Simulation summary

| Crystal | Space group | Case | Functional | Remark | Result |
|---|---|---|---|---|---|
| D022 TiAl₃ | - | - | DFT-r2SCAN | - | volume 15.7 Å³ per atom |
| trigonal CaI₂(0001)/tetragonal Ga₂Te₅(100) interface | - | - | r2SCAN+rVV10 with HSE06 band edges | - | valence offset (film less substrate) -1.05 eV; conduction offset (film less substrate) 1.73 eV |
| Fm-3m HfC(100) on Fm-3m CaO(100) | - | - | r2SCAN+rVV10 | - | shortest distance across 2.35 Å; interface dipole 2.72 eV |
| Fm-3m Xe(110) on F-43m CdSe(110) | - | - | r2SCAN+rVV10 | - | work of separation 0.223 J/m²; shortest distance across 3.50 Å; interface dipole -0.527 eV |
| trigonal CaSb₂O₆(10-11)/InSe(0001) [P6₃/mmc] interface | - | - | r2SCAN+rVV10 with HSE06 band edges | - | valence offset (film less substrate) -2.80 eV; conduction offset (film less substrate) 0.887 eV |
| Ti6IrGa | Pm-3 | (210) surface | DFT-PBEsol | - | work function 3.97 eV |
| hexagonal ZnO(0001)A/monoclinic Ag₂SiS₃(10-1) | - | - | r2SCAN+rVV10 | - | work of separation 0.728 J/m²; shortest distance across 1.63 Å; interface dipole -0.568 eV |
| monolayer α-In2Se3 (tetrahedral In down) on Tl(10-10) | - | - | r2SCAN+rVV10 | - | unrelaxed work of separation 0.349 J/m²; spacing 2.92 Å; work function of the contact 3.65 eV; change of vacuum level on adding the sheet 1.77 eV |
| cubic Fe(111)/trigonal CaO₂H₂(0001) | - | - | r2SCAN+rVV10 | this method failed a lab check: work of separation | work of separation 1.01 J/m² |
| cubic RbBr(100)/trigonal BaMg₂Bi₂(10-11) interface | - | - | r2SCAN+rVV10 with HSE06 band edges | - | valence offset (film less substrate) -4.47 eV; conduction offset (film less substrate) 0.321 eV |
| Be2 Ni2 Ru1 Tm1 | Cmmm | - | DFT (LDA) | - | formation energy -0.45 eV per atom |
| cubic ZnSe(110)/tetragonal SnO(001) interface | - | - | r2SCAN+rVV10 with HSE06 band edges | - | valence offset (film less substrate) -0.979 eV; conduction offset (film less substrate) 1.12 eV |
| tetragonal WO₃(001)/monoclinic BiO₂(100) | - | - | r2SCAN+rVV10 | - | work of separation 0.248 J/m²; shortest distance across 2.80 Å; interface dipole 0.715 eV |
| B1 Co1 | I4₁/amd | - | DFT-r2SCAN | the magnetic order is undecided | largest atomic moment 0.34 μB; magnetisation 0.23 T; size of the spin polarisation at Fermi level 26 %; lead of parallel spins over the best other order 1.8 meV per magnetic atom |
| fcc Al(111)/antifluorite Na₂Te(111) | - | - | r2SCAN+rVV10 | this method failed a lab check: work of separation | work of separation 0.365 J/m² |
| P63/mmc InSe(0001) on I4/m Ga2Te5(100) | - | - | r2SCAN+rVV10 | - | work of separation 0.182 J/m²; shortest distance across 3.65 Å; interface dipole 0.0559 eV |
| Cr1 V3 | R-3m | partner: Zn(0001) | r2SCAN+rVV10 | - | work of adhesion to Zn(0001) by r2SCAN+rVV10 3.41 J/m²; wetting ratio with Zn(0001) by r2SCAN+rVV10 2.87 |
| cubic LiCl(100)/aragonite-type NdBO₃(101) | - | - | r2SCAN+rVV10 | - | work of separation 0.590 J/m²; shortest distance across 1.89 Å; interface dipole 0.699 eV |
| tetragonal SnO₂(110)/cubic CsPbF₃(110), fit 2 | - | - | r2SCAN+rVV10 | - | work of separation 1.26 J/m²; shortest distance across 2.02 Å; interface dipole 1.82 eV |
| TiSi₂(010) [Cmcm]/cubic BP(110) | - | - | r2SCAN+rVV10 | - | shortest distance across 2.14 Å; interface dipole -1.41 eV |
| cubic LaAlO₃(110)/cubic Si(110) | - | - | r2SCAN+rVV10 | - | work of separation 2.11 J/m²; shortest distance across 1.75 Å; interface dipole -2.55 eV |
| fcc Au(110)/monoclinic Ga₂O₃(100), fit 2 | - | - | r2SCAN+rVV10 | - | shortest distance across 2.51 Å; interface dipole 0.389 eV |
| rock-salt NaI(110)/tetragonal Th₂N₂Te(103) interface | - | - | r2SCAN+rVV10 with HSE06 band edges | - | valence offset (film less substrate) -1.81 eV; conduction offset (film less substrate) 0.610 eV |
| Be/CdSe(0001) | - | - | DFT-r2SCAN | - | interface energy 1.28 J/m² |